DFT results

Ba3Al4O9 (P-1), K on Ba's site, site 2i at 0.3 0.22 0.46 by HSE06 hybrid DFT (remark: further charges may be stable) -> transition level above valence band (0/-1) 0.91 eV, transition level below conduction band (0/-1) 4.51 eV
Cu2O (Pn-3m), Ru migration by the interstitial mechanism, cuprite, charge +1, unpaired electrons: 3 by r2SCAN meta-GGA (remark: The search reached its limit of time before it had tried every likely hop, so a lower path is likelier than usual; The lowest form's or the saddle's largest moves, in the smaller cell and then in HSE06, add up to over 0.8 Å, so HSE06's value is less sure) -> migration barrier (in all three dimensions) 0.72 eV